Calculations on Pt<sub>Si</sub> in 4H-carborundum (lowest-energy configuration for each charge state) with HSE06 (remark: not checked against measurements) yield a lowest principal value of the elastic dipole (positive if it expands the crystal) (charge -1, Fermi level at the valence band top) of 9.4 eV, a middle principal value of the elastic dipole (positive if it expands the crystal) (charge -1, Fermi level at the valence band top) of 9.4 eV and a highest principal value of the elastic dipole (positive if it expands the crystal) (charge -1, Fermi level at the valence band top) of 14.6 eV.
Calculations on the gas-phase dissociative electron attachment e⁻ + CrO2Cl2 → CrO2Cl + Cl⁻ with CCSD(T)//ωB97X-D3(BJ) (remark: not checked against measurements; some of this molecule's thresholds have a large triples correction; spin-contaminated) yield a thermochemical threshold energy at 0 K of -0.09 eV.
With LAK on r2SCAN geometries, we obtain for an O atom (bonded to 2 In and 1 Zn; 3.66 Å from the defect) at interstitial H (charge -1; as H on metal; nearest metals Zn at 1.6 Å, In at 2.2 Å, Ga at 2.2 Å, Ga at 3.3 Å and Zn at 3.6 Å) in amorphous multicomponent oxide with In, Ga and Zn cations in a mole ratio of 1:2:1 (remark: such values missed their lab check; a learned potential made the glass; usually not the lowest form at this charge; includes a lasting rearrangement of the glass) a quadrupole coupling C_Q of ¹⁷O of 5.26 MHz.
With one-shot HSE06 on r2SCAN+rVV10 orbitals and geometries, we obtain for a T-phase (P42/nmc) HfO<sub>2</sub> (001) film with 2 layers of metal ions and vacuum on both sides (orientation given for a 3.6 × 3.6 × 5.2 Å bulk cell, top and bottom each with 2 × (O exchanged for 2 F) per 25 Å²) (remark: not checked against measurements; the film left that phase as it relaxed, and what it became depends on the search; the k-mesh can miss a band edge) an ionisation energy (mean of both faces) of 8.84 eV, an electron affinity (mean of both faces) of 2.17 eV and a calculated band gap (counting any surface states) of 6.7 eV.
With r²SCAN, we obtain for an H atom (of a hydroxyl; nearest O at 1.006 and 1.62 Å; its O has In at 2.12 Å (which has 4 O), In at 2.41 Å (6 O), In at 2.58 Å (5 O)) at an O vacancy holding two H (charge +2; as one H on metal and a hydroxyl; the missing O was bonded to 2 Ga and 1 Zn; nearest metals Ga at 1.9 Å, Ga at 1.9 Å, Zn at 2.6 Å, In at 3.6 Å and Ga at 3.8 Å) in amorphous InGaZnO4 of low density (5.24 g/cm³) (remark: such values missed their lab check, which had only other elements; a learned potential made the glass) a quadrupole coupling C_Q of ²H of 0.180 MHz and a field-gradient asymmetry η of 0.02.
Calculations on the reaction HfCpCl3 → Hf(C5H5)Cl2* + Cl* (HfCpCl3 = trichloro(cyclopentadienyl)hafnium) on hydroxylated monoclinic ZrO2(-111), with 4.5 bridging OH per nm² (1.33 nm² cell, gas at 10 Pa) with transition-state theory on HSE06-D3(BJ)//r2SCAN+rVV10 (remark: r2SCAN+rVV10 missed its lab check on sticking probabilities; includes a rearrangement of the surface) yield a Arrhenius activation energy of the reaction from the adsorbed state (250 °C) of 0.83 eV, a log10 of the rate constant of the reaction from the adsorbed state in s⁻¹ (250 °C) of 4.3 and a log10 of the forward rate per site in s⁻¹, ignoring the reverse reaction (250 °C) of 3.9.
With optB88-vdW//r2SCAN+rVV10, we obtain for the reaction Hf(OtBu)4 → Hf(OtBu)3* + OtBu* (Hf(OtBu)4 = tetrakis(tert-butoxo)hafnium) at a full inhibitor layer of butanethiol (bound by BuSH → C4H9* + S* + ½ H2; 2.7 per nm²) on bare W(110) (1.48 nm² cell) (remark: not checked against measurements; the inhibitors move aside, over an unknown barrier) a transition-state energy (relative to the separated reactants) of 2.16 eV, an activation barrier (from the adsorbed state) of 3.45 eV, a shift of the transition-state energy by the inhibitor (inhibited less uninhibited surface, each at its best site) of 4.58 eV and a reaction energy (from the separated reactants to the adsorbed products) of 0.84 eV.
Calculations on MoOF4 adsorbed on a full inhibitor layer of acetic acid (bound by AcOH + OH* → C2H3O2* + H2O; 5.4 per nm²), less one molecule per cell, on amorphous Al<sub>2</sub>O<sub>3</sub> with 7.2 OH/nm² (1.11 nm² surface unit cell) with transition-state theory on r2SCAN+rVV10 (remark: not checked against measurements; a better pose may have been missed; one patch of a glass that a learned potential made; the reference layer relaxed to a lower form; the slab has a lower form; with estimated vibrations) yield a Arrhenius activation energy of molecular desorption (400 °C) of 1.00 eV, a log10 of the prefactor of molecular desorption in s⁻¹ (400 °C) of 18.0, a log10 of the rate constant of molecular desorption in s⁻¹ (250 °C) of 8.3, a log10 of the rate constant of molecular desorption in s⁻¹ (400 °C) of 10.5 and a log10 of the rate constant of molecular desorption in s⁻¹ (550 °C) of 11.8.
With r2SCAN ΔSCF on r2SCAN+rVV10 geometries, we obtain for an O atom (in O3Ru; bonded to Ru, and to Si of the surface; accepting an H bond from O) of reacted RuO4 (split into O2Ru (on Si) and 2 × O (on Si)) on (2×1)-reconstructed Si(100) surface with one Si–OH and one Si–H per dimer, all Si–OH on the same side of the row (adsorbed at a surface density of 0.85 × 10¹⁴ per cm²) (remark: its lab check passed, but had no case like this; other products may be lower; less sure, as electrons probably drifted into a level that the hole pulls down) a core-level O 1s binding energy (from the vacuum level of the adsorbate-free surface, calibrated to one measured line) of 534.41 eV.
With PBEsol + non-self-consistent spin-orbit coupling on rescaled r2SCAN geometries, we obtain for a substrate-free layer, 1.11 nm thick, parallel to the (0001) plane of MoP (molybdenum monophosphide) (space group No. 187) (conduction along [1-100] at 300 K, 7 layers of atoms, each face ending in molybdenum) (remark: not checked against measurements) a ballistic conductance per width (Fermi level shifted by -0.2 eV) of 11.8 G₀/nm, a ballistic conductance per width (Fermi level shifted by -0.1 eV) of 11.5 G₀/nm, a ballistic conductance per width (Fermi level shifted by +0.1 eV) of 9.16 G₀/nm and a ballistic conductance per width (Fermi level shifted by +0.2 eV) of 9.25 G₀/nm.
With rev-vdW-DF2 on r2SCAN+rVV10 geometries, we obtain for Cr single atom + 2 V_S2 (adjacent columns) in free-standing 1H-WS<sub>2</sub> monolayer (remark: the same calculation in r2SCAN+rVV10 missed its lab check; a lower path may be missing) an energy relative to the free atom (at the transition state for passing through) of -1.18 eV and an energy relative to an adatom on the pristine sheet (at the transition state for passing through) of -0.11 eV.
With r²SCAN, we obtain for neodymium-doped zinc blende GaN, 33.3 at.% on the cation sublattice (σ = 0, single SQS configuration, Ga<sub>32</sub>Nd<sub>16</sub>N<sub>48</sub>) (remark: not checked against measurements; sensitive to the k-mesh or electronic state) an energy relative to the wurtzite phase of 52.1 meV per formula unit.